DFT results

Hf₀.₅Zr₀.₅O₂:Al,Ce (P21/c monoclinic), Al on 12.5% and Ce on 6.25% of cation sites, compensating vacancies on 3.12% of O sites, zero pressure, one Hf₁₃Zr₁₃Al₄Ce₂O₆₂ SQS
functional: DFT (r2SCAN)
remark: not checked against measurements
computed E_gap (counting any defect levels): 2.05 eV

multilayer WS₂ (layers: 5, stacking: AbA BaB AcA BaB AbA), stacking sequence read from the bottom up, capital letters denote anions
functional: rev-vdW-DF2
remark: not checked against measurements
computed E_gap: 1.06 eV

noncentrosymmetric orthorhombic Pca2₁ polymorph of HfO₂, film orientation (111), -3% biaxial strain, lowest unconstrained path located for switching 32 formula units
functional: HSE06 on r²SCAN+rVV10 geometries
computed E_gap (at the transition state): 6.18 eV

Hf1 I4 [C2/c]
functional: rev-vdW-DF2
remark: has imaginary modes; on a k-mesh that can miss the band edges
computed E_gap: 2.03 eV

Ruddlesden-Popper Ba₂ZrO₄
functional: HSE06 on r²SCAN+rVV10 geometries
remark: functionals give different space groups
computed E_gap: 4.64 eV

rock salt GaN with Sc on 16.7% of the cation sites, stress-free, one quasi-random Ga40Sc8N48 cell
functional: DFT-PBEsol
remark: the same calculation in HSE06 missed its lab check
computed E_gap (counting any defect levels): 1.22 eV

anatase-phase TiO₂ in which cerium replaces 1 of the titanium atoms in 16 formula units, zero-stress equilibrium geometry, C2 symmetry
functional: HSE06 on r²SCAN+rVV10 geometries
remark: not checked against measurements
computed E_gap: 3.64 eV

Sc-doped polar orthorhombic ZrO₂ (Pca2₁) with Sc on 6.25% of cation sites and charge-compensating vacancies on 1.56% of O sites, (111) film, biaxial strain ε = -1%, one Zr₃₀Sc₂O₆₃ quasirandom cell, lowest-lying unconstrained +P to −P path found, 32 f.u.
functional: HSE06 on r²SCAN+rVV10 geometries
computed E_gap (at the transition state): 5.35 eV

ZB AlN containing 16.7% beryllium and 16.7% hafnium (cation basis), zero pressure, one Al₃₂Be₈Hf₈N₄₈ SQS
functional: DFT (LDA)
remark: the same calculation in HSE06 missed its lab check
computed E_gap (counting any defect levels): 2.35 eV

Mg-doped monoclinic Hf₀.₅Zr₀.₅O₂ (P21/c) with Mg on 9.38% of cation sites and charge-compensating vacancies on 4.69% of O sites, zero pressure, one Zr₁₅Hf₁₄Mg₃O₆₁ SQS
functional: hybrid DFT (HSE06)
remark: not checked against measurements
computed E_gap (counting any defect levels): 5.28 eV

antipolar orthorhombic (Pbca) ZrO2 with Al on 6.25% of the cation sites, Y on 6.25% of the cation sites and compensating vacancies on 3.12% of the O sites, stress-free, one quasi-random Zr28Al2Y2O62 cell
functional: DFT (LDA)
remark: not checked against measurements
computed E_gap (counting any defect levels): 3.70 eV

monoclinic HfO₂ (P21/c) alloyed with Ba and Mo at 6.25% and 6.25% of the metal sites, respectively, zero pressure, one Hf₂₈Ba₂Mo₂O₆₄ SQS
functional: hybrid DFT (HSE06)
remark: not checked against measurements
computed E_gap (counting any defect levels): 3.46 eV